Simulation summary

formula; system; method; Wiberg bond order of the Pd–N(ring) bond; smallest Wiberg bond order among the Pd–OH2 bonds; WBI_max(Pd–OH₂)
dication [Pd(C3H4N2)2(H2O)2]²⁺ in water; "square planar, singlet, ligand bound by 2 ring N, protonated at ring N ×2; ligand, in any protonation state: imidazole"; ωB97M-V/SMD//B3LYP-D4 with no outer waters; 0.47; 0.24; 0.25